Calculated properties

rhombohedral Sn3SeS5 in R3 / r2SCAN+D3(BJ) / me*: 0.42 m0
rhombohedral ordered Sc0.25In0.5Al0.25N in R3m / DFT (r2SCAN) / me*: 0.43 m0
monoclinic CuMgKS2 in P2/c / DFT-PBEsol / me*: 0.77 m0
cubic ZrBa6S8 in Fm-3m / optB88-vdW / me*: 0.59 m0
MgTeO4 in I-4 / DFT (r2SCAN) / me*: 0.74 m0
BiGaTe3 in Cmc21 / optB88-vdW (remark: doubtful) / me*: 0.29 m0
tetragonal Y2AgAsTe2 in I-4m2 / hybrid DFT (HSE06) / me*: 1.06 m0
trigonal ZrLaPO6 in P312 / DFT (r2SCAN) / me*: 0.72 m0
PoGa2Te4 in I4/m / DFT (LDA) / me*: 0.16 m0
monoclinic Pb2HgCl4 in C2/m / DFT-PBEsol / me*: 0.29 m0
rhombohedral BaAsH in R3m / GLLB-SC / me*: 0.45 m0
orthorhombic ordered GeSe0.25Te0.75 in Cmmm / hybrid DFT (HSE06) (remark: doubtful) / me*: 0.05 m0